First-principles data

* Mg3Bi (P63/mmc): r²SCAN mean net atomic charge of Mg from Bader analysis 0.86 e, mean net atomic charge of Bi from Bader analysis -2.57 e
* Ba2Pt3AuIn4 (P-4m2): r²SCAN mean net atomic charge of Ba from Bader analysis 1.34 e, mean net atomic charge of Pt from Bader analysis -1.28 e, mean net atomic charge of Au from Bader analysis -0.86 e, mean net atomic charge of In from Bader analysis 0.51 e
* Mg3Ni2CuIn3 (P-62m): r²SCAN mean net atomic charge of Mg from Bader analysis 1.55 e, mean net atomic charge of Ni from Bader analysis -0.86 e, mean net atomic charge of Cu from Bader analysis -1.71 e, mean net atomic charge of In from Bader analysis -0.41 e
* CaPd2Bi (Pmmn): r²SCAN mean net atomic charge of Ca from Bader analysis 1.41 e, mean net atomic charge of Pd from Bader analysis -0.64 e, mean net atomic charge of Bi from Bader analysis -0.13 e
* Ag3AuF8 (C222): r²SCAN mean net atomic charge of Ag from Bader analysis 1.11 e, mean net atomic charge of Au from Bader analysis 1.54 e, mean net atomic charge of F from Bader analysis -0.61 e
* Hf2ZrCo2Si3 (Cmcm): r²SCAN mean net atomic charge of Hf from Bader analysis 1.50 e, mean net atomic charge of Zr from Bader analysis 1.42 e, mean net atomic charge of Co from Bader analysis -0.78 e, mean net atomic charge of Si from Bader analysis -0.95 e
* Cr6MnFe (P4/mmm): r²SCAN mean net atomic charge of Cr from Bader analysis 0.12 e, mean net atomic charge of Mn from Bader analysis -0.11 e, mean net atomic charge of Fe from Bader analysis -0.61 e
* Sc2Mg3Ag2 (C2/m): r²SCAN mean net atomic charge of Sc from Bader analysis 1.44 e, mean net atomic charge of Mg from Bader analysis 0.67 e, mean net atomic charge of Ag from Bader analysis -2.45 e
* Mg2Mn3O8 (C2/m): r2SCAN+U mean net atomic charge of Mg from Bader analysis 1.77 e, mean net atomic charge of Mn from Bader analysis 2.00 e, mean net atomic charge of O from Bader analysis -1.19 e
* BaAg2ZnIn (Imm2): r²SCAN mean net atomic charge of Ba from Bader analysis 1.28 e, mean net atomic charge of Ag from Bader analysis -0.49 e, mean net atomic charge of Zn from Bader analysis -0.20 e, mean net atomic charge of In from Bader analysis -0.09 e
* Hf2AuAl2 (P4/mbm): r²SCAN mean net atomic charge of Hf from Bader analysis 1.21 e, mean net atomic charge of Au from Bader analysis -2.88 e
* ScPdPt2 (P4/mmm): r²SCAN mean net atomic charge of Sc from Bader analysis 1.70 e, mean net atomic charge of Pd from Bader analysis -0.31 e, mean net atomic charge of Pt from Bader analysis -0.70 e
* SrMgAuGe2 (I-4m2): r²SCAN mean net atomic charge of Sr from Bader analysis 1.39 e, mean net atomic charge of Mg from Bader analysis 1.57 e, mean net atomic charge of Au from Bader analysis -1.04 e, mean net atomic charge of Ge from Bader analysis -0.96 e
* Mg3Pd2Hg3 (P-62m): r²SCAN mean net atomic charge of Mg from Bader analysis 1.59 e, mean net atomic charge of Pd from Bader analysis -1.43 e, mean net atomic charge of Hg from Bader analysis -0.63 e
* CoMn2S4 (C2/m): r²SCAN mean net atomic charge of Co from Bader analysis 0.91 e, mean net atomic charge of Mn from Bader analysis 1.31 e, mean net atomic charge of S from Bader analysis -0.88 e
* MoAl (Fd-3m): r²SCAN mean net atomic charge of Mo from Bader analysis -1.01 e, mean net atomic charge of Al from Bader analysis 1.01 e
* Zr13Fe2 (P-1): r²SCAN mean net atomic charge of Zr from Bader analysis 0.30 e, mean net atomic charge of Fe from Bader analysis -1.97 e
* La6NiTe2 (P-62m): r2SCAN+rVV10 mean net atomic charge of La from Bader analysis 0.78 e, mean net atomic charge of Ni from Bader analysis -1.63 e, mean net atomic charge of Te from Bader analysis -1.52 e
* Au5In2Ge (P1): r²SCAN mean net atomic charge of Au from Bader analysis -0.41 e, mean net atomic charge of In from Bader analysis 0.80 e, mean net atomic charge of Ge from Bader analysis 0.47 e
* Y8CP3S4 (R-3m): r²SCAN mean net atomic charge of Y from Bader analysis 1.82 e, mean net atomic charge of C from Bader analysis -2.34 e, mean net atomic charge of P from Bader analysis -1.99 e, mean net atomic charge of S from Bader analysis -1.56 e
* Zr3Ni7As4 (C2/m): r²SCAN mean net atomic charge of Zr from Bader analysis 1.67 e, mean net atomic charge of Ni from Bader analysis -0.23 e, mean net atomic charge of As from Bader analysis -0.86 e
* YPtAg (P-1): r²SCAN mean net atomic charge of Y from Bader analysis 1.75 e, mean net atomic charge of Pt from Bader analysis -1.42 e, mean net atomic charge of Ag from Bader analysis -0.34 e
* Th(SO4)(TeO3) (P2_1/c): r²SCAN mean net atomic charge of Th from Bader analysis 2.96 e, mean net atomic charge of Te from Bader analysis 2.41 e, mean net atomic charge of S from Bader analysis 4.11 e, mean net atomic charge of O from Bader analysis -1.35 e
* Pd3BiAs (Immm): r²SCAN mean net atomic charge of Pd from Bader analysis -0.17 e, mean net atomic charge of Bi from Bader analysis 0.42 e, mean net atomic charge of As from Bader analysis 0.09 e